DFT results

GGA-PBEsol run on LaAuSi (lanthanum gold silicide) (No. 194), neutral La interstitial, 24-atom cell finished: density of states within about 0.4 eV of the Fermi level = 0.508 states/eV per atom
r²SCAN run on HfPtSi2 (hafnium platinum silicide) (No. 31), neutral Hf-on-Pt antisite, 32-atom cell finished: density of states within about 0.4 eV of the Fermi level = 0.315 states/eV per atom
rev-vdW-DF2 run on MgLaPd2Zn (I-4m2), neutral Zn-on-Pd antisite, 25-atom cell finished: density of states within about 0.4 eV of the Fermi level = 0.518 states/eV per atom
HSE run on ZrTi2MoN2 (P2/m), O substituting for N (next to 4 Ti and 2 Zr), 1 in 8 finished: density of states within about 0.4 eV of the Fermi level = 0.342 states/eV per atom
v2-sregTM run on Y3CTe (No. 63) finished: density of states within about 0.4 eV of the Fermi level = 0.751 states/eV per atom
vdW-DF-cx run on intermetallic Ca2Pt3PdAl4 (No. 115), neutral vacant Pt site (4-fold site), 40-atom cell finished: density of states within about 0.4 eV of the Fermi level = 0.470 states/eV per atom
r²SCAN run on intermetallic Ti2Al (No. 194), neutral vacant Ti site (14-fold site), 36-atom cell finished: density of states within about 0.4 eV of the Fermi level = 0.935 states/eV per atom
GGA-PBEsol run on MgNiSi (magnesium nickel silicide) (No. 139), neutral vacant Ni site, 30-atom cell finished: density of states within about 0.4 eV of the Fermi level = 0.452 states/eV per atom